Q: What does HSE06 give for ZnAuNi₂ (P4/mmm) (remark: doubtful: the cell isn't fully relaxed)?
A: The density of states within about 0.2 eV of the Fermi energy is 0.387 states/eV per atom, the spin polarization near EF is -38.14 % and the highest spin moment of any atom is 0.593 μ_B.

Task: estimate the r2SCAN+SOC result for UReB3 (P63/mmc) (+2.4% uniaxial strain along [11-20], other dimensions held).
Answer: density of states within about 0.2 eV of the Fermi energy 0.861 states/eV per atom, energy difference ΔE with respect to the unstrained lattice 11.28 meV atom⁻¹ and applied uniaxial stress (σ > 0 for tension) 12.65 GPa

Q: What does LDA (VWN) give for Ga₄CoSc₅ (P4/mmm)?
A: The density of states within about 0.2 eV of the Fermi energy is 0.484 states/eV per atom, the spin polarization near EF is -4.57 % and the highest spin moment of any atom is 0.565 μ_B.

Q: What does BEEF-vdW give for Y₂PN₂ (I4/mmm) (using the U₂PN₂ cell parameters)?
A: The density of states within about 0.2 eV of the Fermi energy is 0.884 states/eV per atom.

Q: What does WC give for Zn₆La₂Ca (P6/mmm) (uniaxial [0001] strain of +1.5%)?
A: The density of states within about 0.2 eV of the Fermi energy is 0.880 states/eV per atom.

Task: estimate the r²SCAN result for Ni₃Pt₂Co₂ (R3̄m) (-3.6% [11̄00] uniaxial strain, lateral dimensions fixed).
Answer: density of states within about 0.2 eV of the Fermi energy 1.003 states/eV per atom, spin polarization near EF -71.49 %, highest spin moment of any atom 2.025 μ_B, energy difference ΔE with respect to the unstrained lattice 22.67 meV atom⁻¹ and applied uniaxial stress (σ > 0 for tension) -17.42 GPa

Q: What does PBEsol give for Fe₆Co (R3̄m)?
A: The density of states within about 0.2 eV of the Fermi energy is 1.646 states/eV per atom.

Q: What does r2SCAN+rVV10 give for AlAuLa (C2/m)?
A: The density of states within about 0.2 eV of the Fermi energy is 0.565 states/eV per atom.

Task: estimate the r²SCAN result for Zn₃CoCa (Pm3̄m) (using the BaCoZn₃ cell parameters).
Answer: density of states within about 0.2 eV of the Fermi energy 0.405 states/eV per atom and highest spin moment of any atom 0.008 μ_B

Task: estimate the PBEsol result for Cr2GeN (P63/mmc).
Answer: density of states within about 0.2 eV of the Fermi energy 0.968 states/eV per atom, spin polarization near EF -0.47 % and highest spin moment of any atom 0.395 μ_B

Task: estimate the r²SCAN result for NiPdPt₂Sc₄ (R3̄m) (external pressure of 4 GPa).
Answer: density of states within about 0.2 eV of the Fermi energy 0.595 states/eV per atom

Q: What does PBEsol give for WNi4 (I4/m)?
A: The density of states within about 0.2 eV of the Fermi energy is 0.927 states/eV per atom.

Task: estimate the r2SCAN+D3(BJ) result for Ca₃Sr₂Ba (P4/mmm) (+2% biaxial (100) strain at constant perpendicular cell length).
Answer: density of states within about 0.2 eV of the Fermi energy 1.457 states/eV per atom, energy difference ΔE with respect to the unstrained lattice 3.315 meV atom⁻¹ and mean in-plane normal stress in the tension-positive convention 0.482 GPa

Q: What does HSE06 give for AlLu₄Mg₃ (P4/mmm) (+2.4% biaxial (001) strain at constant perpendicular cell length)?
A: The density of states within about 0.2 eV of the Fermi energy is 0.580 states/eV per atom, the energy difference ΔE with respect to the unstrained lattice is 9.436 meV atom⁻¹ and the mean in-plane normal stress in the tension-positive convention is 2.404 GPa.

Q: What does LDA give for Zn₅Cu₄Mn (P4/mmm)?
A: The density of states within about 0.2 eV of the Fermi energy is 0.361 states/eV per atom, the spin polarization near EF is 0.71 % and the highest spin moment of any atom is 2.248 μ_B.

Task: estimate the PBEsol result for Nb₅Se₄ (I4/m).
Answer: density of states within about 0.2 eV of the Fermi energy 0.533 states/eV per atom